Calculated properties

Ca₂Ta₂Ni₁₁Pd (I4/mmm, tetragonal); N12; volume: 13.1 Å^3/atom
BaYPt₂ (P4/mmm, tetragonal), (1 1 0) surface plane, d_slab = 10.1 Å; r2SCAN meta-GGA; surface energy per unit area: 0.75 J/m²
RbCuO₂ (C2/c, monoclinic), (1 0 0) surface plane, d_slab = 9.6 Å; r2SCAN meta-GGA; surface energy per unit area: 0.55 J/m²
BaZn (P6₃/mmc, hexagonal), (112̄0) surface plane, d_slab = 11.5 Å; BEEF-vdW; DOS near EF (about ±0.2 eV): 0.878 states/eV per atom
Y₆PdBi₂ (P6̄2m, hexagonal), (101̄0) surface plane, d_slab = 7.2 Å; r2SCAN meta-GGA; DOS near EF (about ±0.2 eV): 1.038 states/eV per atom
CaYRhGa (Amm2), (010) surface, 4.0 Å film; HSE12s; theoretical E_gap: 0.00 eV
SrYCuS₃ (Cmcm, orthorhombic), As on the S site (AsS) (5-fold site), 1 of 18 replaced; r2SCAN meta-GGA; unit-cell parameter a: 3.942 Å; b-axis length: 13.02 Å; c-axis length: 10.27 Å; average distance from the impurity site to its closest neighbour: 2.389 Å; lattice volume change on a per-atom basis: 0.763 %
Mg₆Rh₂Pd (P3̄m1, trigonal), (0001) surface plane, d_slab = 16.9 Å; HSE06 hybrid DFT; theoretical E_gap: 0.00 eV
Sb₆S₄Se₂Te₃ (Cm, monoclinic); rVV10 (remark: doubtful: the gap is so narrow that the bands may be inverted); direction-averaged hole mass mh (harmonic mean): 0.352 m_e
MnRh₂In (P4/mmm, tetragonal), Sn on the In site (SnIn), doped at 1 in 8, biaxially strained by -1% in the (001) plane; DFT (PBEsol); DOS near EF (about ±0.4 eV): 0.590 states/eV per atom; near-EF spin polarization: 61.58 %; cell spin magnetic moment: 34.82 μB; largest single-site spin moment (m_max): 3.623 μB
Ti4Ni4Ge3Si5 (Pm), Pt substituting for Ni (site 1 of 4), 1 in 8; DFT (PBEsol); energy of substitution: -0.37 eV
Pt₂NiAg (P4/mmm, tetragonal), (1 1 0) surface plane, d_slab = 7.7 Å; optPBE-vdW; workfunction: 5.28 eV